At the r2SCAN+rVV10 level, the reaction Hf(NMe2)4 → C8H23HfN4* + H* (by C-H scission; Hf(NMe2)4 = tetrakis(dimethylamido)hafnium) at a full inhibitor layer of methanesulfonic acid (bound by MeSO3H → CH3SO3* + ½ H2; 5.7 per nm²) on Ru(0001) (clean surface) (in-plane cell area 1.57 nm²) (remark: an inhibitor lifts off the surface, over an unknown barrier; includes a rearrangement of the surface; the inhibitors move aside, over an unknown barrier) shows an atoms-in-molecules (AIM) charge of the reacting Ru atom at the transition state of 0.04 e, an atoms-in-molecules (AIM) charge of the reacting C atom at the transition state of 0.60 e and an atoms-in-molecules (AIM) charge of the reacting H atom at the transition state of -0.12 e.

At the PBEsol ΔSCF on r2SCAN+rVV10 geometries level, a surface Al atom (bonded to 3 N, and to C of the adsorbate; 0.1 Å above the adsorbate-free surface's top heavy atom) beside reacted CF2 (split into CF (on Al and N) and F (on Al)) on clean AlN(101̄0) surface (coverage = 1.08/nm2) (remark: its lab check passed, but had no case like this; other products may be lower) shows an Al 2p3/2 CLS relative to the substrate component of 0.83 eV.

At the r2SCAN + spin-orbit coupling level, MgAu₂Ga intermetallic (space group P6₃/mmc) (remark: not checked against measurements) shows an aa component of the squared intraband plasma frequency, (ħω_p,aa)² of 49.2 eV² and a ħ²ω_p² (Drude, E ∥ c) of 17.1 eV².

At the harmonic transition-state theory on r2SCAN+rVV10//rev-vdW-DF2 level, the reaction Rh(CH3NC(CH3)NCH2)(CO)2* → Rh(CO)2* + CH3NC(CH3)NCH2* on Rh(111) (remark: the same calculation in rev-vdW-DF2 missed its lab check on barriers; a bond is so stretched that an adsorbate may be little more than its pieces; a ligand is bound by another atom than usual; the slab's lower magnetic state isn't used) shows a log10 of the forward rate constant in s⁻¹ at 200 °C of 8.8, a log10 of the forward rate constant in s⁻¹ at 300 °C of 9.9 and a log10 of the forward rate constant in s⁻¹ at 400 °C of 10.6.

At the scalar-relativistic r2SCAN level, a two-atom system of uncharged He and W in free space (screened-to-unscreened ratio of the internuclear potential, for the lowest state found) (remark: not checked against measurements; lacks spin-orbit coupling, which matters here) shows a screening function φ(1.2 Å) of 0.00491, a screening function φ(1.3 Å) of 0.00347, a screening function φ(1.4 Å) of 0.00254, a screening function φ(1.5 Å) of 0.00195, a screening function φ(1.6 Å) of 0.00148 and a screening function φ(1.8 Å) of 0.000868.

At the r2SCAN+rVV10 level, the reaction Si-H* + MoO2Br2 → Si-Br* + MoHO2Br on Si(100)-(2×1), with one H on each dimer atom (1.18 nm² cell) shows a Si–Br separation at the saddle point for the bond that forms of 2.67 Å, a Mo–H separation at the saddle point for the bond that forms of 1.82 Å, a Si–H separation at the saddle point for the bond that breaks of 1.73 Å and a lower bound for the imaginary normal-mode frequency of the first-order saddle point of 54 cm⁻¹.

According to binary-encounter-Bethe (BEB) theory on Hartree-Fock orbitals with an ωB97M-V threshold, gaseous Ir(PF3)2 (name: bis(trifluorophosphine)iridium) (remark: not checked against measurements; Hartree-Fock's electronic state may differ from DFT's) has a 10 eV total electron ionisation (EI) cross-section of 0.210 Å², a 12 eV total electron ionisation (EI) cross-section of 0.805 Å², a 15 eV total electron ionisation (EI) cross-section of 2.01 Å², a 20 eV total electron ionisation (EI) cross-section of 4.02 Å², a 30 eV total electron ionisation (EI) cross-section of 8.58 Å² and a 50 eV total electron ionisation (EI) cross-section of 13.3 Å².

At the HSE06-D3(BJ)//r2SCAN+rVV10 level, the reaction O-MoCl2(OH)2* + H2O → O-MoCl(OH)3* + HCl (co-reactant's ligand exchange; following O-H* + MoCl5 → O-MoCl4* + HCl and then O-MoCl4* + H2O → O-MoCl3(OH)* + HCl and then O-MoCl3(OH)* + H2O → O-MoCl2(OH)2* + HCl; the grafted Mo is bonded to one O of the surface) on alpha-cristobalite SiO₂ (101) surface, single silanol coverage 4.9 /nm² (in-plane supercell area 1.63 nm²) (remark: r2SCAN+rVV10 missed its lab check on barriers; a lower path may exist; other bonds change too) shows a forward reaction barrier from the adsorbed state of 0.66 eV, a saddle-point energy relative to the separated reactants of -0.04 eV, a reverse activation energy from an intermediate of 0.48 eV and an overall energy barrier including desorption (largest rise from any state to a later one) of 0.98 eV.

At the optB88-vdW//r2SCAN+rVV10 level, the reaction HfCp(NMe2)3 → Hf(C5H5)(NMe2)2* + NMe2* (HfCp(NMe2)3 = (cyclopentadienyl)tris(dimethylamido)hafnium) at a full inhibitor layer of ethanethiol (bound by EtSH → C2H5S* + ½ H2; 6.1 per nm²), less one molecule per cell, on Cu(111) (clean surface) (in-plane cell area 1.48 nm²) (remark: not checked against measurements; a surface atom is drawn up, over an unknown barrier; from a constrained structure, not a true saddle) shows an ETS − E(separated reactants) of 1.61 eV, a transition-state energy relative to the adsorbed state of 2.59 eV and a ΔETS, inhibited minus uninhibited surface, each at its best site of 2.00 eV.

At the r2SCAN + spin-orbit coupling level, LaMgAg intermetallic (space group P6̄2m) (r2SCAN-relaxed structure) shows a ballistic-limit conductance per cross-sectional area, current crossing the (0001) plane of 0.562 ×10¹⁵ S/m², a ballistic-limit conductance per cross-sectional area, current crossing the (101̄0) plane of 0.353 ×10¹⁵ S/m², a ballistic-limit conductance per cross-sectional area, current crossing the (112̄0) plane of 0.358 ×10¹⁵ S/m² and a ballistic-limit conductance per cross-sectional area, current crossing the (101̄1) plane of 0.521 ×10¹⁵ S/m².

At the HSE06 on r2SCAN geometries level, an In atom (with a share of the trapped electrons; neighbours O at 1.99, 2.20 and 2.21 Å; nearest metal Zn at 2.53 Å; 4.02 Å from the defect) at interstitial H (charge -1; as a hydroxyl; nearest metals Zn at 2.1 Å, Ga at 2.3 Å, Ga at 2.5 Å, In at 2.9 Å and In at 3.2 Å) in amorphous InGaZnO4 (cooled at 270 K/ps) (remark: such values missed their lab check, which had only other elements; a learned potential made the glass; metals trap two of the electrons, and in HSE06 such forms are almost never as stable as charge +1; includes a lasting rearrangement of the glass; the sign means little, as η is near 1) shows a nuclear quadrupole interaction constant C_Q(¹¹⁵In) of -387 MHz and a quadrupolar asymmetry parameter ηQ of 0.99.

At the HSE06-D3(BJ) on r2SCAN+rVV10 geometries level, a bilayer of H-WSTe (Te-W-S from the bottom) on MoSe2 in AbA AbA stacking (registry given bottom first, anions in caps, strained to a shared lattice constant a) (remark: not checked against measurements) shows a ΔV (top vacuum − bottom vacuum) of -1446.1 mV.

According to DFT (LDA), TiO₂ in the anatase structure with 1 O vacancy accompanying 2 O-site N per 16 formula units (lowest-energy configuration found, zero stress, space group Pm, axes of the ideal anatase cell with a ≤ b) (remark: the same calculation in PBEsol on the r2SCAN+rVV10 structure missed its lab check) has an ε∞ along a of 6.70, a high-frequency dielectric constant along b of 6.79 and an ε∞ (E ∥ c) of 6.36.

At the LAK on r2SCAN geometries level, an O atom (bonded to 1 In and 3 Zn; to 1 In and 4 Zn without the defect; 3.80 Å from the defect) at interstitial H (charge -1; as H on metal; nearest metals Zn at 1.6 Å, Zn at 1.8 Å, In at 2.2 Å, Zn at 2.6 Å and Zn at 3.4 Å) in amorphous indium zinc oxide with an atomic In:Zn ratio of 1:3 (remark: such values missed their lab check; a learned potential made the glass; usually not the lowest form at this charge; includes a lasting rearrangement of the glass) shows a nuclear quadrupole coupling constant C_Q of ¹⁷O of 2.74 MHz.

At the r2SCAN+rVV10 level, Ca/Ta co-substituted wurtzite AlN with cation-site fractions of 25% Ca and 12.5% Ta (fully relaxed Al₃₀Ca₁₂Ta₆N₄₈ supercell, one special quasi-random structure) (remark: this method missed its lab check) shows an εxx^∞ (x ⊥ c) of 5.08 and a high-frequency relative permittivity ε∞ along c of 5.27.

At the LAK ΔSCF on r2SCAN geometries level, a Zn atom (neighbours O at 1.94, 1.97 and 2.11 Å; H at 1.77 and 1.79 Å; nearest metal In at 2.87 Å; 1.77 Å from the defect) at an O vacancy holding two H (charge 0; as two H on metals; the missing O was bonded to 3 In and 1 Zn; nearest metals Zn at 1.9 Å, In at 2.1 Å, In at 2.2 Å, In at 2.7 Å and Zn at 3.2 Å) in amorphous indium zinc oxide with an atomic In:Zn ratio of 1:1 (remark: not checked against measurements; a learned potential made the glass) shows a ΔBE(Zn 2p) relative to the Zn mean in the defect-free film of -0.05 eV.

According to DFT-r2SCAN, a peroxo defect of charge +2 arising from hole self-trapping in noncrystalline In-Ga oxide (In:Ga molar ratio 3:1) (on atoms up to a few Å from a valence-band-edge O atom initially bound to Ga at 1.90 Å and to In at 2.13 and 2.18 Å) (remark: a learned potential made the glass; not checked against measurements, and a related check on crystals missed; a single hole may be bound too weakly; one site in one model; includes a lasting rearrangement of the glass) has a charge-state transition level (2+/+) under the CBM of 0.91 eV and a charge-state transition level (2+/+) referenced to the VBM of 0.41 eV.

At the r2SCAN+rVV10 level, H2 adsorbed on Si0.5Ge0.5(100)-(2×1), with one H on each dimer atom (coverage 0.82 per nm², intact) (remark: has an imaginary mode, so may not be a minimum; one random arrangement of the alloy) shows a sum of the net atomic Bader charges over the adsorbate of -0.01 e and an adsorption-induced change in vacuum level, ΔE_vac of 0.00 eV.

According to RPBE//rev-vdW-DF2, Cl atom transfer from adsorbed TaCl₅ to the Al-terminated Al₃Ta(110) surface, leaving TaCl₄* (remark: the program warned about an electronic state) has a reaction barrier measured from the adsorbed reactant of 0.31 eV and an ETS relative to the gas-phase reactant of -0.62 eV.

According to RPBE on r2SCAN+rVV10 geometries, a ferroelectric o-phase (Pca21) Hf₀.₅Zr₀.₅O₂ (111) layer between two grounded Ru (0001) contacts (thickness: 6 cation planes, alloy: ordered, electrodes: hcp Ru strained to the film, model: abrupt single-domain, P reference: cubic fluorite, top interface: +1/2 O per outermost cation, P direction: top to bottom) (remark: not checked against measurements) has an out-of-plane E-field in the film (negative if depolarizing) of -1.6 MV/cm.

According to ωB97M(2)//PBE0-D3(BJ), the gas-phase reaction SiMe3(NHtBu) → SiMe3(NH2) + Me2C=CH2 (remark: not checked against measurements) has a ΔrH(298 K) of 62.3 kJ/mol.

According to DFT-HSE06, an O vacancy with added 2 F near the interface of Al2O3 on GaN(0001) (amorphous Al₂O₃ on GaN(0001) (Ga face), interface no. 1, 0.8 Å from the interface into the Al₂O₃) (remark: one site in one model; shallow levels aren't counted) has a charge state stable throughout the band gap of GaN of 0.00 e.

At the DFT-PBEsol level, the polar Pca2₁ phase of Hf₀.₅Zr₀.₅O₂ with 6.25 cat.% Ni and compensating vacancies on 3.12% of O sites (fully relaxed Hf₁₅Zr₁₅Ni₂O₆₂ supercell, one special quasi-random structure) (remark: not checked against measurements) shows a bulk modulus (Voigt–Reuss–Hill average) of 203 GPa and a Hill-averaged shear modulus of 93 GPa.

According to r2SCAN+rVV10 with PBEsol's Born charges and ε∞, anatase TiO2 with 2 Nd for Ti and 1 O vacancy in 16 formula units (lowest arrangement found, stress-free, space group P1, the ideal anatase cell's axes a ≤ b, single domain at 0 K and fixed strain) (remark: this method missed its lab check; seems to include a switch that may be irreversible; the cell is polar, so this may be a frozen ferroelectric's response) has a b-axis large-signal dielectric constant κ for a ±1 MV/cm field swing of 76.0, an induced polarization ΔPb at 1 MV/cm (E ∥ b, polarity with the weaker response) of 4.00 μC/cm², an energy-storage density W at E = 1 MV/cm (E ∥ b, stiffer polarity) of 1.95 J/cm³, an electric-field-induced polarisation under 1 MV/cm in the more polarisable sense of the b axis of 9.28 μC/cm² and a Wst (1 MV/cm, E ∥ b, softer sense) of 2.20 J/cm³.